formula; space group; functional; magnetic moment [μB/atom]
triclinic VSrO3; P-1; r2SCAN+U; 0.00
monoclinic Au2Sr3Ba; C2/m; DFT-r2SCAN; 0.03